P substituting for Te (site 1 of 4) in WTiMo2Te8 in P-6m2 (1 in 24) was studied in r²SCAN+rVV10, where its electronic DOS in a window of about ±0.4 eV centered on the Fermi energy equals 0.278 states/eV per atom.
Within HSE, a Ca atom occupying an Y lattice site (Ca_Y) in LaY2Ir7Cu2 in C2/m (1/6 substitution) is found to have an electronic DOS in a window of about ±0.4 eV centered on the Fermi energy of 0.512 states/eV per atom.
Within GGA-PBEsol, Ti5Ni4P4 in P-1 (remark: doubtful: it relaxed to a cell whose proportions differ from the given one's by over 8%) is found to have an electronic DOS in a window of about ±0.4 eV centered on the Fermi energy of 0.685 states/eV per atom.
Within OFR2, a Sn atom occupying a Bi lattice site (Sn_Bi) in Zr6FeBi2 in P31m (1/6 substitution) (remark: doubtful: the cells may differ in a second way, such as a distortion that only some of them made, so their differences needn't come from the stated change) is found to have an electronic DOS in a window of about ±0.4 eV centered on the Fermi energy of 0.951 states/eV per atom.
Within HSE, Rh3Pt4Pd in C2/m is found to have an electronic DOS in a window of about ±0.4 eV centered on the Fermi energy of 1.163 states/eV per atom.
A Ni atom occupying a Co lattice site (Ni_Co) (next to 2 Ge and 2 P) in Ca2Co4Ge3P in P4mm (dopant: Ni, 25%) was studied in r²SCAN+rVV10, where its electronic DOS in a window of about ±0.4 eV centered on the Fermi energy equals 0.444 states/eV per atom, its spin polarization near the Fermi level equals 4.12 %, its total spin magnetic moment of the cell equals 1.435 μ_B and its maximum spin magnetic moment on a single atom equals 1.170 μ_B.
Within HISS, Ta2TiVFe2 in C2/m is found to have an electronic DOS in a window of about ±0.4 eV centered on the Fermi energy of 0.402 states/eV per atom.
A Li atom occupying a Zn lattice site (Li_Zn) in Rh4ZnGe2 in P4/mmm (1/4 substitution) was studied in BEEF-vdW, where its electronic DOS in a window of about ±0.4 eV centered on the Fermi energy equals 0.395 states/eV per atom.